First-principles data

| Crystal | Method | Result |
|---|---|---|
| oxygen adsorbed on Re(0001) | r2SCAN (our DFT code, four layers) | O adsorption energy at 1/4 ML -3.84 eV; O adsorption energy from 1/4 to 1/2 ML -3.72 eV; change in work function at 1/4 ML 0.10 eV; upright O vibration at 1/4 ML 540 cm⁻¹ |
| Ga_Si defect with 1 Ti and 4 Si in its coordination shell at site 1 in plane 2 of the Si/a-Ti<sub>0.50</sub>Si<sub>0.50</sub> junction (wide sample 1) | a tunnelling model on r2SCAN (our DFT code, unrelaxed) | log10 of the contact resistivity in Ω cm² -8.68 |
| O<sub>2</sub> on a Rh monolayer on Ir(111) with 3/8 ML of preadsorbed O away from the pair | PET-MAD (a learned potential) | O2 dissociation barrier 0.00 eV; O2 dissociative adsorption energy -4.42 eV |
| chemisorbed O on 1 ML Fe/Cu(111) | BEEF-vdW (Quantum ESPRESSO) | O adsorption energy at 1/4 ML -3.23 eV; O adsorption energy from 1/4 to 1/2 ML -2.51 eV; O adsorption energy from 1/2 to 1 ML -1.85 eV; change in work function at 1/4 ML 0.44 eV |
| wide sample 2 of the Se-doped a-Ti<sub>0.50</sub>(Si,Ge)0.50/Si<sub>0.5</sub>Ge<sub>0.5</sub> contact stack (dopant on Ge site 16 of the film, coordination shell of 8 Ti) | r2SCAN (VASP, relaxed) | segregation energy from the bulk -2.56 eV; shift of the electron barrier 0.0159 eV; volume added by the dopant 0.319 Å³ |
| oxygen adsorbed on Mo(110) | BEEF-vdW (VASP) | O adsorption energy at 1/4 ML -3.97 eV; O adsorption energy from 1/4 to 1/2 ML -3.77 eV; O adsorption energy from 1/2 to 1 ML -3.20 eV; change in work function at 1/4 ML 0.18 eV |
| Σ11(113) grain boundary in Ir with substitutional P at the loose site | LDA (CP2K, on a learned potential's structure) | specific resistance 1.236 fΩ m² |
| Si/amorphous Ti<sub>0.50</sub>Si<sub>0.50</sub> interface (sample 11) with In in place of Si at site 4 of layer 3 (neighboring atoms: 1 Ti and 4 Si) | PET-MAD (a learned potential, unrelaxed) | segregation energy from the bulk -0.354 eV |
| antimony dopant replacing silicon at site 1 of plane 1, next to 1 Ti, 2 Ge and 2 Si atoms, at the interface between Si<sub>0.5</sub>Ge<sub>0.5</sub> and amorphous Ti<sub>0.50</sub>(Si,Ge)0.50 (sample 9) | r2SCAN (our DFT code, on VASP's structure) | segregation energy from the bulk -0.354 eV; shift of the electron barrier -0.0802 eV |
| a (10-13) grain boundary in Ru with O in hole 1 and C in hole 2 and C in hole 3 | PET-MAD (a learned potential) | segregation energy per defect -0.442 eV; boundary energy -0.331 J/m²; excess volume 0.845 Å |
| Σ11(113) grain boundary in rhodium with silicon replacing the host atom at the small-volume site | r2SCAN (VASP, on a learned potential's structure, mesh ang: 32) | segregation energy per defect 0.0366 eV; boundary energy 0.529 J/m² |
| S for Ge in plane 3 (site 5, with 4 Si as neighbours) at a contact of amorphous Ti0.50(Si,Ge)0.50 on Si0.5Ge0.5, wide sample 1 | PET-MAD (a learned potential, unrelaxed) | segregation energy from the bulk -0.513 eV |